First-principles data

Compound; Space group; System; Functional; Remark; Result
bixbyite In2O3; Ia-3; vacancy of In, charge -3, on the In site with 6 O at 2.18 Å; r2SCAN meta-GGA; such values missed their lab check, which had only other elements; "mean initial-state In 3d binding energy shift of 6 atoms at 3.3 Å from the defect centre, relative to the pristine crystal -1.27 eV; mean initial-state In 3d binding energy shift of 4 atoms at 3.8 Å from the defect centre, relative to the pristine crystal -1.00 eV"
InGaZnO4 (R3m) with Sn on 11.1% of the Ga sites (1.4×10²¹ cm⁻³); -; crystal with Ga and Zn in separate layers, periodic array of neutral dopants, at the undoped r2SCAN lattice, no spin-orbit coupling; HSE06 on r2SCAN geometries; not checked against measurements; penetration of the Fermi level into the conduction band of the impurity-free host with as many electrons in a uniform positive background 1.374 eV
initially bare Mo(100), after adsorbing 10.1 Cl per nm²; -; removal of one surface atom as MoCl5(g), 0.79 nm² cell; rev-vdW-DF2//r2SCAN+rVV10; "not checked against measurements; an upper bound; r2SCAN+rVV10's magnetism here may be an artefact"; energy required for removal at the least strongly held site found, any ligands being taken from the surface 8.70 eV
isolated Cu adatom on strained Ru(0001) (in-plane εxx = εyy = −3%); -; -; transition-state theory on PBEsol with r2SCAN+rVV10's prefactor; "not checked against measurements; only a scale, as the barrier is under 3 kT"; "single-path hopping rate in the most favorable direction at 250 °C 1.7e+11 s⁻¹; single-path hopping rate in the most favorable direction at 400 °C 2.9e+11 s⁻¹"
clean bixbyite Y2O3(111); -; ligand transfer O* + SOCl2 → O-SOCl* + Cl*, which hands Cl to a top Y atom (originally bonded to 5 O), 1.94 nm^2 surface supercell; rev-vdW-DF2//r2SCAN+rVV10; not checked against measurements; "adsorption energy of the unreacted molecule (negative = exothermic) -1.16 eV; energy of reaction, separated reactants to product -1.56 eV"
V + Te system (two neutral atoms in free space); -; head-on approach along the lowest potential curve found, at the stated c.m. energy; scalar-relativistic PBE0; not checked against measurements; "distance of closest approach at 1000 eV 0.612 Å; distance of closest approach at 3000 eV 0.4304 Å"
SiClF3(a) → SiF3(a) + Cl(a) on the Si-terminated (10-12) face of NbSi2; -; -; harmonic transition-state theory on rev-vdW-DF2; this method missed its lab check on barriers; "lg(k_fwd/s⁻¹) at 200 °C 7.2; lg(k_fwd/s⁻¹) at 300 °C 8.1; lg(k_fwd/s⁻¹) at 400 °C 8.7; log₁₀(k_−1/s⁻¹), reverse step, per site with θ = 1 for each reacting adsorbate, T = 300 °C 0.0; log10 of the reaction probability per gas-surface collision at 300 °C -5.5"
NiCl2(10-14) slab; -; reaction Ni* + 2 Cl* + 2 NH3(g) → Ni vacancy + NiCl2(NH3)2(g) at a top Ni atom (originally bonded to 5 Cl), 1.44 nm^2 surface supercell; rev-vdW-DF2//r2SCAN+rVV10; "not checked against measurements; another spin state is close in energy"; overall reaction energy per removed atom 0.15 eV
Mg2Ni3Si Laves phase; -; DFT-r2SCAN optimised crystal structure; HSE06 + Boltzmann transport with a constant mean free path; "the same calculation in r2SCAN missed its lab check; a component's sign depends on the scattering that is assumed; so anisotropic that a polycrystal's value can lie far from the mean"; "ordinary RH at 295 K (H ∥ a, low-field limit, negative if electron-like) 2.48 ×10⁻¹⁰ m³/C; low-field ordinary Hall coefficient RH at 295 K for B ∥ c 5.58 ×10⁻¹⁰ m³/C; direction-averaged ordinary low-field Hall coefficient RH at 295 K (negative for electrons) 3.52 ×10⁻¹⁰ m³/C"
alpha-Al2O3; -; defect pair of an O interstitial and the H interstitial, charge state +1; r2SCAN meta-GGA; such values missed their lab check, which had only other elements; "initial-state Al 2p core-level binding-energy shift relative to the perfect crystal (single atom 2.2 Å from the defect center, lower value of the 2 inequivalent sites at that distance) 0.59 eV; Al 2p BE(defective) − BE(pristine), initial state only, 2-atom mean for the higher-valued of 2 kinds of site at 2.2 Å from the defect centre 0.73 eV; initial-state Al 2p core-level shift ΔEB with respect to the perfect crystal for the atom at 2.5 Å from the defect centre 0.53 eV; initial-state Al 2p core-level shift ΔEB with respect to the perfect crystal for the atom at 2.8 Å from the defect centre 0.52 eV; initial-state Al 2p core-level binding-energy shift relative to the perfect crystal (single atom 3.2 Å from the defect center, lower value of the 2 inequivalent sites at that distance) 0.56 eV; initial-state chemical shift of the aluminum 2p binding energy, referenced to the perfect lattice, for the atom with the higher value of 2 distinct kinds lying 3.2 Å from the centre of the defect 0.68 eV"
transition structure for Rh(NH2)2Cl(PF3)2 formation from RhCl(PF3)2 and N2H4 by gas-phase oxidative addition; -; reaction path with 2S+1 = 1; ωB97X-D3(BJ); spin-contaminated; "N···N distance (breaking bond) 2.05 Å; Mayer bond order for the nitrogen–nitrogen bond being cleaved 0.55; Rh-N distance (shorter forming bond) 1.99 Å; Rh-N Mayer bond order (shorter forming bond) 0.73; Rh-N distance (longer forming bond) 2.21 Å; Rh-N Mayer bond order (longer forming bond) 0.59"
SiOCH model surface of methylated a-SiO2 (2.8 Si-CH3/nm², 1.4 OH/nm²); -; "Si2Cl6 adsorbed on a full inhibitor layer of (dimethylamino)trimethylsilane (bound by SiMe3(NMe2) + H* → SiC3H9* + C2H7N; 0.7 per nm²), simulation cell cross-section 1.45 nm²"; r2SCAN+rVV10; "one patch of a glass that a learned potential made; the slab may have a lower form"; "nearest-neighbor distance from the molecule's Cl to surface H 2.78 Å; vertical distance of the precursor's Si above the undisturbed layer's highest heavy atom 1.1 Å; net Bader charge of the adsorbed molecule 0.01 e"